crystal  symmetry  system  functional  out-of-plane strain ε<sub>⊥</sub> for the (0001) orientation [%]
Al7Sb5As2  R3m  -2% biaxial strain in the (0001) plane  r2SCAN  1.046